First-principles data

* RbAgSnCl6 (P312), on the lattice of CsAgSnCl6: DFT (LDA) (remark: without LO-TO splitting) highest zone-center phonon 280 cm⁻¹
* rhombohedral Cd1 P4 S1 Sc4 (R3m, rhombohedral): PBE0 calculated band gap 3.0 eV
* tetragonal Sb1 Si1 V1 (P4/nmm, tetragonal), lattice fixed to that of NbSiSb: DFT-HSE06 calculated band gap 0.0 eV
* tetragonal Co2 Mo1 Si3 (P-4m2, tetragonal): PET-OMat-S (machine-learned potential) elastic constant C44 83.02 GPa, Poisson's ratio (Hill average) 0.303, longitudinal speed of sound in a polycrystal 6.984 km/s, transverse speed of sound in a polycrystal 3.715 km/s, elastic Debye temperature 517.5 K